First-principles data

1. V_Ge near the interface of HfO₂ over SiO₂ on Si₀.₇₅Ge₀.₂₅(001) biaxially strained to Si, 3.1 Å from interface 4 toward the Si₀.₇₅Ge₀.₂₅ bulk, bottom (001) Si₀.₇₅Ge₀.₂₅/SiO₂ boundary, bonds to 2 Ge + 2 Si: HSE06 (remark: one site in one model) net spin moment (charge state +2) 0.00 μB, shortest distance across the vacancy, Si-Ge (charge state +2) 2.70 Å
2. dissociation of adsorbed SiH₃SiH₂ into adsorbed SiH₃ and SiH₂ on Si-terminated Mo₃Si(110) with 4.4 preadsorbed Cl atoms per nm², 1.35 nm² surface supercell: optB88-vdW//rev-vdW-DF2 (remark: the same calculation in rev-vdW-DF2 missed its lab check on clean surfaces' barriers) reverse activation barrier from the separately adsorbed products 0.78 eV, energy of the transition state less that on the clean surface, both relative to the gas -0.23 eV
3. splitting of Ni(C₂H₅)Cl* into NiCl* and C₂H₅* on the NiAl(100) surface with aluminum as the outermost layer: harmonic transition-state theory on optB88-vdW//rev-vdW-DF2 (remark: the same calculation in rev-vdW-DF2 missed its lab check on barriers) log10 of the forward rate constant in s⁻¹ (200 °C) 8.2, log10 of the forward rate constant in s⁻¹ (300 °C) 9.1, log10 of the forward rate constant in s⁻¹ (400 °C) 9.7, log10 of the backward rate constant in s⁻¹ (300 °C, per site at unit coverages) 6.5
4. hydroxyl-covered wurtzite-type ZnO(0001) bearing 5.6 bridge-bonded OH groups per square nanometer, Si atom (in H8NSi3; bonded to 2 H and N, and to O of the surface; Si-N 1.80 Å, Si-surface O 1.60 Å) of reacted trisilylamine (split into H8NSi3 (on O and Zn) and H (on Zn)), surface coverage 0.92 nm⁻²: r²SCAN on r²SCAN+rVV10 geometries (remark: the slab has an unscreened polarization field; other products may be lower) Bader charge of Si (ground state) 2.88 e, Bader charge of Si (with the core hole, counting its charge) 2.48 e, adsorbate's gain of Bader electrons with the core hole (which overstates the charge transfer) 0.37
5. (101)-oriented α-cristobalite SiO₂ with surface concentrations of 2.4 × 10¹⁴ OSi(CH3)3/cm² and 2.4 × 10¹⁴ OH/cm², surface C atom (bonded to 3 H, and to Si of the adsorbate; 1.1 Å below the adsorbate-free surface's top heavy atom) beside reacted SiCl2 (turned into CH3Cl2Si (with CH3 from the slab, on Si)), surface coverage 0.61 nm⁻²: r²SCAN on r²SCAN+rVV10 geometries (remark: one of several forms of this termination; other products may be lower) Bader charge of C (ground state) -0.78 e, Bader charge of C (with the core hole, counting its charge) -1.41 e
6. monoclinic HfO2 [P21/c], Y on Hf's site next to interstitial Li, charge +1, spin 1/2, about C1 symmetry, nucleus: Hf with 7 O at 2.04 to 2.20 Å, 2.1 Å from the atom with the most spin: DD-PBE0 on HSE06 geometries (remark: a lower, rearranged state exists; the isotropic part lacks core polarization) isotropic ¹⁷⁷Hf hyperfine coupling a -20.2 MHz, axial ¹⁷⁷Hf hyperfine coupling b (A∥ = a + 2b) -0.72 MHz
7. alpha-Al2O3 [R-3c], Ru on Al's site, charge 0, spin 1/2, about C3 symmetry, nucleus: Ru with 6 O at 2.00 to 2.03 Å, part of the defect and with the most spin: DD-PBE0 on HSE06 geometries net spin on the atom (in its Voronoi cell) 0.845 electrons
8. polar orthorhombic (Pca21) ZrO2 with uncompensated vacancies on 3.12% of the O sites, (111) film at +2% biaxial strain, Zr32O62 cell, uniform polarization reversal through the tetragonal structure: r2SCAN (remark: not checked against measurements) switching barrier 30.8 meV per formula unit, energy of the reversed state relative to the start, with the dopants left in place 2.4 meV per formula unit, spontaneous polarization (half the charge switched along c) 47.4 μC/cm²
9. otherwise H-covered Ge(001)-2×1, reaction GeCl3* + H* → GeCl2* + HCl(g) (elimination from an adsorbed fragment; the group's Cl leaves with the other site's H) at neighbouring atoms of two dimers in one row (Ge-GeCl3 and Ge-H), 2.56 nm² cell: HSE06-D3(BJ)//r²SCAN+rVV10 (remark: not checked against measurements; the path's product lies well above the lowest) reverse barrier (from the adsorbed products) 0.14 eV
10. amorphous phase of InGaZnO₄ (3 K/ps quench), O atom (neighbours Ga at 1.83 Å (which has 5 O), In at 2.08 Å (6 O), In at 2.12 Å (5 O)), pristine structure from quench run 5, 1 eV line broadening, absolute energy scale set by the measured peak of ZnO: r²SCAN with half a core hole (remark: such values missed their lab check; a learned potential made the glass) onset of the O K-edge absorption (where the cross-section reaches 0.25 Mb) 531.52 eV, centroid of the O K-edge absorption (over 528 to 548 eV) 538.84 eV, peak energy of the O K-edge absorption (1st of 3 peaks) 533.5 eV, peak energy of the O K-edge absorption (2nd of 3 peaks) 537.8 eV, peak energy of the O K-edge absorption (3rd of 3 peaks) 539.9 eV
11. Mo/o-HfO₂/Mo stack in short circuit ((001)-oriented Pca2_1 film, (110)-oriented metal), 8 cation planes thick, bcc Mo strained to fit the film, abrupt single-domain model, polarization counted from cubic fluorite, with 1/2 N added for each outermost cation at its top interface, polarized away from the top interface: LDA on r²SCAN+rVV10 geometries (remark: the same calculation in HSE06 missed its lab check) electron barrier (interface that the polarization points away from) 1.58 eV, electron barrier (interface that the polarization points toward) 1.98 eV, hole barrier (interface that the polarization points away from) 2.74 eV, hole barrier (interface that the polarization points toward) 2.33 eV
12. Al-terminated γ-TiAl(110) with one Ti atom replaced by Zr at a depth of 4.2 Å, Miller indices refer to the four-atom cell: rev-vdW-DF2 height of Zr above the clean surface's top atoms -4.11 Å, displacement of Zr from the lattice site 0.04 Å, distance from Zr to the nearest Ti 2.85 Å, distance from Zr to the nearest Al 2.88 Å, Bader charge of Zr 0.47 e, largest displacement of a host atom 0.12 Å